DFT results

When a near-interface interstitial H atom in the Al<sub>2</sub>O<sub>3</sub>-on-Al<sub>0.25</sub>Ga<sub>0.75</sub>N(0001) stack (5.0 Å into the Al0.25Ga0.75N from interface 2, the N face, (000-1), of Al0.25Ga0.75N against Al2O3, bonded to 1 N at charge +1, bonded to 1 Al + 2 Ga at charge -1) is calculated with HSE (remark: one site in one model; this method missed its lab check), the effective correlation energy U (charge 0) is -1.83 eV.

We ran r²SCAN on interstitial O near the interface of amorphous HfO2 on amorphous InGaZn4O7 (2.4 Å into the amorphous HfO2 from interface 1, bonded to 3 Hf + 1 O at charge +2, bonded to 4 Hf at charge -2) (remark: one site in one model; includes a wider rearrangement of the stack; the defect moves or rebonds away from this site; not converged with the cell's size; its depth differs with its charge; the same calculation in HSE06 missed its lab check) and found that its effective correlation energy U (charge 0) is 2.22 eV.

When In on Hf's site near the interface of amorphous HfO2 on amorphous In3GaZn2O8 (2.1 Å into the amorphous HfO2 from interface 1, at a site bonded to 8 O) is calculated with r²SCAN (remark: one site in one model; involves a charge at which the stack's own anions bond to each other; the same calculation in HSE06 missed its lab check), the effective correlation energy U (charge 0) is -0.23 eV.

When H interstitial near the GeO<sub>2</sub>–Ge(111) interface (d = 5.8 Å from interface 1 into a-GeO<sub>2</sub>, bonding: 1 O (q = +1), 1 O (q = -1)) is calculated with TASK (remark: one site in one model; includes a wider rearrangement of the stack; the H stays a proton, with its electrons on the stack's own atoms; its depth differs with its charge; the same calculation in HSE06 missed its lab check), the effective correlation energy U (charge 0) is -0.34 eV.

When a Si vacancy near the interface of nitrided SiO2 on the polar faces of 4H-SiC (3.2 Å into the 4H-SiC from interface 1, the Si face, (0001), of 4H-SiC against nitrided SiO2, at a site bonded to 4 C) is calculated with r²SCAN (remark: one site in one model; the defect moves or rebonds away from this site; its rebonding leaves an atom further out short of a bond; a broken-symmetry spin state; the same calculation in HSE06 missed its lab check), the effective correlation energy U (charge +1) is 0.77 eV and the effective correlation energy U (charge 0) is -0.16 eV.

When an oxygen vacancy near the a-SiO<sub>2</sub>/β-Ga<sub>2</sub>O<sub>3</sub>(010) interface (site 5.3 Å inside β-Ga<sub>2</sub>O<sub>3</sub>, measured from interface 1, coordinated by 3 Ga) is calculated with HISS (remark: one site in one model; the same calculation in HSE06 missed its lab check), the effective correlation energy U (charge +1) is -0.75 eV.

We ran TASK on an interstitial H defect in the near-interface region of model 3 of the SiO<sub>2</sub>/Si(001) stack (d = 1.3 Å from interface 1 into a-SiO<sub>2</sub>, bonding: 1 Si (q = +1), 1 Si (q = -1)) (remark: one site in one model; its rebonding leaves an atom further out short of a bond; the H stays a proton, with its electrons on the stack's own atoms; the same calculation in HSE06 missed its lab check) and found that its effective correlation energy U (charge 0) is -0.52 eV.

When interstitial O near the interface of amorphous HfO2 on amorphous InGa3Zn2O8 (0.3 Å into the amorphous InGa3Zn2O8 from interface 1, bonded to 1 O + 2 Zn at charge +1, bonded to 2 Hf + 2 Zn at charge -2) is calculated with TASK (remark: one site in one model; includes a wider rearrangement of the stack; not converged with the cell's size; the same calculation in HSE06 missed its lab check), the effective correlation energy U (charge 0) is 0.79 eV.

When an O vacancy near the o-HfO<sub>2</sub>(100)/a-SiO<sub>2</sub> interface (4.5 Å on the HfO<sub>2</sub> (orthorhombic) side of interface 1, site bonded to 3 hafnium atoms) is calculated with HSE (remark: one site in one model; a nearby site is lower; a lower state of another sort isn't counted; this method missed its lab check), the effective correlation energy U (charge +1) is 0.28 eV.

We ran TASK on an In vacancy near the pseudomorphic In<sub>0.5</sub>Ga<sub>0.5</sub>As/InP(001) interface (2.2 Å into the In<sub>0.5</sub>Ga<sub>0.5</sub>As from interface 1, site bonded to 4 As) (remark: one site in one model; a nearby site is lower; a lower state of another sort isn't counted; a broken-symmetry spin state; the same calculation in HSE06 missed its lab check) and found that its effective correlation energy U (charge -2) is 0.23 eV.

When an Al vacancy near the pseudomorphic Al<sub>0.25</sub>Ga<sub>0.75</sub>N/GaN(0001) interface (1.6 Å deep on the Al<sub>0.25</sub>Ga<sub>0.75</sub>N side of interface 1 with Ga-polar (0001) GaN, 4 N neighbours) is calculated with TASK (remark: one site in one model; a broken-symmetry spin state; the same calculation in HSE06 missed its lab check), the effective correlation energy U (charge 0) is 0.87 eV.

When near-interfacial V_O in an amorphous HfO<sub>2</sub>/In<sub>2</sub>O<sub>3</sub> bilayer, both layers amorphous (at a depth of 1.0 Å in amorphous HfO<sub>2</sub> from interface 1, with 3 Hf and 1 In nearest neighbors) is calculated with TASK (remark: one site in one model; not converged with the cell's size; a lower structure may be missing; the same calculation in HSE06 missed its lab check), the effective correlation energy U (charge +1) is -0.81 eV.

When an In dangling bond (backed by two As and one O) near the interface of HfO2 on In-terminated InAs(001) (0.2 Å into the InAs from interface 1, the upper cation-terminated (001) face of InAs against HfO2) is calculated with HISS (remark: one site in one model; the same calculation in HSE06 failed its lab check on Si and SiC), the effective correlation energy U (charge 0) is 0.03 eV.

When N_O near the a-Al<sub>2</sub>O<sub>3</sub>/a-InGaZn<sub>4</sub>O<sub>7</sub> interface (at a depth of 0.0 Å in amorphous Al<sub>2</sub>O<sub>3</sub> from interface 1, with 2 Al and 2 Zn nearest neighbors) is calculated with HISS (remark: one site in one model; not converged with the cell's size; the same calculation in HSE06 missed its lab check), the effective correlation energy U (charge 0) is -0.07 eV.

We ran TASK on the oxygen interstitial (O_i) in the vicinity of the monolayer WS<sub>2</sub>/a-HfO<sub>2</sub> interface (d = 3.7 Å from interface 2 into a-HfO<sub>2</sub>, bonding: 2 Hf (q = 0), 4 Hf (q = -2)) (remark: one site in one model; includes a wider rearrangement of the stack; the defect moves or rebonds away from this site; its depth differs with its charge; the same calculation in HSE06 missed its lab check) and found that its effective correlation energy U (charge -1) is -1.31 eV.

When Hf substituting for Si near the interface of orthorhombic-phase Hf<sub>0.5</sub>Zr<sub>0.5</sub>O<sub>2</sub>(100) on amorphous SiO<sub>2</sub> (a-SiO<sub>2</sub> side, 2.1 Å from interface 2, site with 4 O nearest neighbors) is calculated with TASK (remark: one site in one model; includes a wider rearrangement of the stack; involves a charge at which the stack's own anions bond to each other; not converged with the cell's size; its depth differs with its charge; the same calculation in HSE06 missed its lab check), the effective correlation energy U (charge +3) is -0.56 eV, the effective correlation energy U (charge +2) is 0.69 eV and the effective correlation energy U (charge +1) is -0.57 eV.

When interstitial H near the interface of amorphous Al2O3 on ZnO(11-20) (5.5 Å into the ZnO from interface 1, bonded to 1 O at charge +1, bonded to 3 Zn at charge -1) is calculated with TASK (remark: one site in one model; the same calculation in HSE06 missed its lab check), the effective correlation energy U (charge 0) is -2.09 eV.

We ran HSE06 (relaxed in HSE06) on an interstitial O<sub>2</sub> molecule in amorphous In-Ga-Zn oxide (In:Ga:Zn = 2:1:2) (at the edge of a void, where it stays an S = 1 O<sub>2</sub> molecule at net charge 0, neither O attached to a metal atom) (remark: a learned potential made the glass; not checked against measurements, and a related check on crystals missed; one site in one model; includes a lasting rearrangement of the glass) and found that its effective correlation energy U is -0.64 eV.

We ran r2SCAN+rVV10 on interstitial H near the interface of amorphous SiO2 on monolayer MoS2 (0.4 Å into the monolayer MoS2 from interface 1, bonded to 1 O at charge +1, bonded to 1 S at charge -1) (remark: one site in one model; includes a wider rearrangement of the stack; its depth differs with its charge; the same calculation in HSE06 missed its lab check) and found that its effective correlation energy U (charge 0) is 0.04 eV.

When an As vacancy near the pseudomorphic In<sub>0.5</sub>Ga<sub>0.5</sub>P/GaAs(001) interface (2.1 Å into the GaAs from interface 1, site bonded to 4 Ga) is calculated with HISS (remark: one site in one model; includes a wider rearrangement of the stack; the same calculation in HSE06 missed its lab check), the effective correlation energy U (charge -1) is 0.42 eV.

We ran r²SCAN on V_N near the Si<sub>4</sub>O<sub>5</sub>N<sub>2</sub>/Si(001) interface (a-Si<sub>4</sub>O<sub>5</sub>N<sub>2</sub> side, 3.0 Å from interface 2, site with 3 Si nearest neighbors) (remark: one site in one model; the defect moves or rebonds away from this site; its rebonding leaves an atom further out short of a bond; the same calculation in HSE06 missed its lab check) and found that its effective correlation energy U (charge 0) is 0.17 eV.

We ran r²SCAN on substitutional As on the Ga site near the interface of HfO<sub>2</sub> on GaAs(110) (at 1.1 Å into GaAs off interface 2, the GaAs (110) lower face bordering HfO<sub>2</sub>, with bonds to 3 As and 1 O) (remark: one site in one model; includes a wider rearrangement of the stack; the defect moves or rebonds away from this site; not converged with the cell's size; the same calculation in HSE06 missed its lab check) and found that its effective correlation energy U (charge -1) is -0.47 eV, its effective correlation energy U (charge -2) is 0.77 eV and its effective correlation energy U (charge -3) is 0.04 eV.

When Zn on Si's site near the interface of amorphous SiO2 on amorphous InGaZnO4 (2.3 Å into the amorphous SiO2 from interface 1, at a site bonded to 4 O) is calculated with HISS (remark: one site in one model; includes a wider rearrangement of the stack; involves a charge at which the stack's own anions bond to each other; not converged with the cell's size; the same calculation in HSE06 missed its lab check), the effective correlation energy U (charge +1) is 0.52 eV, the effective correlation energy U (charge 0) is 0.93 eV and the effective correlation energy U (charge -1) is 0.69 eV.

We ran HISS on H interstitial near the HfSiO<sub>4</sub>–Si(001) interface (0.1 Å into the Si from interface 1, the upper (001) face of Si against HfSiO4, bonded to 1 O at charge +1, bonded to 1 Si at charge -1) (remark: one site in one model; includes a wider rearrangement of the stack; its rebonding leaves an atom further out short of a bond; not converged with the cell's size; its depth differs with its charge; the same calculation in HSE06 missed its lab check) and found that its effective correlation energy U (charge 0) is -1.78 eV.

When O interstitial in an amorphous In-Ga mixed oxide (In:Ga = 3:1 by moles of metal) (at a site where it rests at charge 0 as a peroxide ion, with O bonded to In at 2.16 Å, In at 2.25 Å, In at 2.45 Å, and O bonded to Ga at 2.01 Å, In at 2.10 Å) is calculated with HSE (remark: a learned potential made the glass; not checked against measurements, and a related check on crystals missed; a single hole may be bound too weakly; one site in one model; a lower form of another sort isn't counted), the effective correlation energy U is -1.64 eV.

When a Ga vacancy near the interface of HfO2 on GaN(0001) (0.9 Å into the GaN from interface 1, the Ga face, (0001), of GaN against HfO2, at a site bonded to 3 N + 1 O) is calculated with HSE (remark: one site in one model; includes a wider rearrangement of the stack; this method missed its lab check), the effective correlation energy U (charge -1) is 0.17 eV.

We ran r²SCAN on interstitial H near the interface of HfO2 on Ge(001) (0.4 Å into the Ge from interface 2, the lower (001) face of Ge against HfO2, bonded to 1 O at charge +1, bonded to 1 O at charge -1) (remark: one site in one model; includes a wider rearrangement of the stack; its rebonding leaves an atom further out short of a bond; the H stays a proton, with its electrons on the stack's own atoms; its depth differs with its charge; the same calculation in HSE06 missed its lab check) and found that its effective correlation energy U (charge 0) is -3.18 eV.

We ran DD-PBE0 on interstitial O<sub>2</sub> in amorphous In-Zn-O (In:Zn = 1:1) (at a site beside a void where it rests at charge 0 as a triplet O2 molecule, with O bonded to no metal, and O bonded to In at 2.41 Å, In at 2.62 Å) (remark: a learned potential made the glass; not checked against measurements, and a related check on crystals missed; one site in one model) and found that its effective correlation energy U is 0.90 eV.

We ran HSE on N_O near the a-Al<sub>2</sub>O<sub>3</sub>/a-InGa<sub>3</sub>Zn<sub>2</sub>O<sub>8</sub> interface (d = 6.3 Å from interface 1 into a-InGa<sub>3</sub>Zn<sub>2</sub>O<sub>8</sub>, first shell 1 Ga / 2 In / 1 Zn) (remark: one site in one model; includes a wider rearrangement of the stack; a lower state of another sort isn't counted; not converged with the cell's size; an unsure charge correction; its depth differs with its charge; this method missed its lab check) and found that its effective correlation energy U (charge +3) is 0.93 eV.

When interstitial H near the interface of Si3N4 on Si(111) (0.1 Å into the amorphous Si3N4 from interface 2, bonded to 1 N at charge +1, bonded to 1 Si at charge -1) is calculated with TASK (remark: one site in one model; the same calculation in HSE06 missed its lab check), the effective correlation energy U (charge 0) is 0.12 eV.

When a germanium vacancy close to the interface between SiO<sub>2</sub> and Si<sub>0.75</sub>Ge<sub>0.25</sub>(001) strained to the Si lattice constant (in the Si<sub>0.75</sub>Ge<sub>0.25</sub>, 4.7 Å away from interface 2, site bonded to 1 germanium and 3 silicon atoms) is calculated with TASK (remark: one site in one model; a nearby site is lower; a lower state of another sort isn't counted; the same calculation in HSE06 missed its lab check), the effective correlation energy U (charge +1) is 0.36 eV.

When self-trapped holes (a peroxide at charge +2) in amorphous In-Ga-Zn oxide (In:Ga:Zn = 5:1:3) (residing within a few Å of oxygen at the upper edge of the valence band, initially bound to zinc at 1.89 Å and to indium at 2.07, 2.24 and 2.24 Å) is calculated with HSE (remark: a learned potential made the glass; not checked against measurements, and a related check on crystals missed; a single hole may be bound too weakly; one site in one model), the effective correlation energy U is -0.69 eV.